At the DFT-LDA level, WC-type MoN (P-6m2) shows a density of states within about 0.2 eV of the Fermi level of 0.521 states/eV per atom and a mean Fermi velocity of 6.514 10⁵ m/s.
According to DFT-LDA, Mg3Ti4 (P6/mmm, no. 191) has a volume of 17.7 Å³ per atom.
At the Stillinger-Weber (force field) level, Cd2Zn3STe4 (R3m) shows a volume of 28.4 Å³ per atom.
At the r2SCAN+D3(BJ)-ATM level, CdSiF6 (R-3, no. 148) (remark: without LO-TO splitting) shows a highest zone-center phonon frequency of 715 cm⁻¹.